{"formula": "SiH2Cl2 adsorbed on fluorinated bixbyite In2O3(111), with 10.1 F per nm²", "case": "coverage 0.56 per nm², intact", "xc": "r2SCAN+rVV10", "remark": "one of several forms of this termination; at best metastable, as a reacted form is lower in r2SCAN+rVV10", "shortest bond from adsorbate Cl to surface In [Å]": 2.69, "shortest bond from adsorbate Si to surface F [Å]": 1.92, "largest change in Si-Cl bond length on adsorption [Å]": 0.130, "largest change in Si-H bond length on adsorption [Å]": 0.012}